First-principles data

We ran r2SCAN+U on MnCaSiO5 in C2/c and found that its ΔHf is -2.8 eV per atom.
When Ta3N in P6_322 is calculated with r2SCAN meta-GGA, the ΔHf is -0.7 eV per atom.
When Y3S5 in P21/c is calculated with r2SCAN+rVV10, the ΔHf is -2.3 eV per atom.
We ran r2SCAN meta-GGA on Ga2PdO3 in P-1 and found that its ΔHf is -1.7 eV per atom.
When LaCs2F5 in Cmcm is calculated with PBE0, the ΔHf is -3.6 eV per atom.
We ran r2SCAN+rVV10 on FeSc2TaS6 in P3m1 and found that its ΔHf is -1.5 eV per atom.
When WTa2O7 in P2_1/c is calculated with r2SCAN+rVV10, the ΔHf is -2.8 eV per atom.
We ran r2SCAN meta-GGA on TaMnBaN3 in C2/c and found that its ΔHf is -1.1 eV per atom.
We ran r2SCAN+rVV10 on TaInS4 in P4_122 and found that its ΔHf is -0.8 eV per atom.
When Sn2Sb2O10C2 in C2/m is calculated with r2SCAN+U+rVV10, the ΔHf is -1.5 eV per atom.
When Fe2CuAuP2 in Cm is calculated with r2SCAN+rVV10, the ΔHf is -0.3 eV per atom.
We ran r2SCAN meta-GGA on CoNiKSe2 in C222 and found that its ΔHf is -0.6 eV per atom.
We ran r2SCAN+rVV10 on Pt3Se2 in P21/c and found that its ΔHf is -0.3 eV per atom.
We ran r2SCAN meta-GGA on WSr2O4S in P-1 and found that its ΔHf is -2.7 eV per atom.
We ran r2SCAN meta-GGA on Zr3Nb4N8 in Cm and found that its ΔHf is -1.5 eV per atom.
When WSi3 in Pmma is calculated with r2SCAN meta-GGA, the ΔHf is -0.1 eV per atom.
When W6Ge in P4/nmm is calculated with r2SCAN meta-GGA, the ΔHf is 0.0 eV per atom.
We ran r2SCAN meta-GGA on Al2ZrO5 in C2/c and found that its ΔHf is -3.3 eV per atom.
When TaRuHfO7 in P2_1/c is calculated with r2SCAN+rVV10, the ΔHf is -2.5 eV per atom.
We ran r2SCAN+rVV10 on Al3LaO6 in Cmc2_1 and found that its ΔHf is -3.4 eV per atom.
In the lab, BiCl (phase not stated) shows a formation enthalpy of -131 kJ/mol, or -0.679 eV/atom (298 K). When BiCl in P-3m1 is calculated with r2SCAN+rVV10, the ΔHf is -0.6 eV per atom.
When AlFe2C in P6_3/mmc is calculated with r2SCAN meta-GGA, the ΔHf is 0.0 eV per atom.
We ran r2SCAN+D4 on As2TeSe2 in R-3m and found that its ΔHf is 0.0 eV per atom.
We ran r2SCAN+U on Li2FeP4O12 in Pc and found that its ΔHf is -2.4 eV per atom.
We ran r2SCAN+rVV10 on SnAlInO5 in P-1 and found that its ΔHf is -2.3 eV per atom.
When ReOCl4 in I4 is calculated with r2SCAN+rVV10, the ΔHf is -1.1 eV per atom.
We ran r2SCAN+rVV10 on ScAs3S6 in R-3m and found that its ΔHf is -0.5 eV per atom.
We ran r2SCAN meta-GGA on Tl4SiO4 in P4_2/n and found that its ΔHf is -1.5 eV per atom.
We ran r2SCAN meta-GGA on SrV3NSe4 in C2/m and found that its ΔHf is -1.3 eV per atom.
Experiment gives AlF3 (R-3c) a formation enthalpy of -1504.1 kJ/mol (hexagonal, 298 K). We ran r2SCAN meta-GGA on alpha-AlF3 in R-3c and found that its ΔHf is -3.9 eV per atom.
We ran r2SCAN meta-GGA on CrTi2V2S6 in R-3 and found that its ΔHf is -1.4 eV per atom.
We ran r2SCAN+U on RuCuO3 in R-3m and found that its ΔHf is -0.8 eV per atom.